Computed values

## low-density amorphous structure of InGaZnO4 at 5.24 grams per cubic centimetre, Zn atom (bonded to 4 O; 2.72 Å from the defect) at an O vacancy holding one H (charge -1; as H on metal; the missing O was bonded to 1 In, 1 Ga and 1 Zn; nearest metals Zn at 1.5 Å, Ga at 1.9 Å, In at 2.2 Å, Zn at 2.7 Å and In at 3.1 Å)
HSE06 on r²SCAN geometries results
remark: such values missed their lab check; a learned potential made the glass; metals trap two of the electrons, and in HSE06 such forms are almost never as stable as charge +1
⁶⁷Zn NQCC (C_Q): 20.5 MHz